Zr2PSe2 (C2/m) by HSE03+SOC → D(E) averaged from about 0.4 eV below to about 0.4 eV above E_F 0.276 states/eV per atom
Co2PdPt (P4/mmm) by OFR2 → D(E) averaged from about 0.4 eV below to about 0.4 eV above E_F 1.013 states/eV per atom, spin polarization near the Fermi level -62.74 %, largest on-site spin moment 1.930 Bohr magnetons
C2CrNb (P4/mmm) by r²SCAN → D(E) averaged from about 0.4 eV below to about 0.4 eV above E_F 0.321 states/eV per atom, spin polarization near the Fermi level 37.64 %, Γ-point frequency of the computational cell's topmost phonon branch 620.9 cm-1, largest on-site spin moment 2.401 Bohr magnetons
CoAl2 (Fm-3m) by r²SCAN → D(E) averaged from about 0.4 eV below to about 0.4 eV above E_F 0.580 states/eV per atom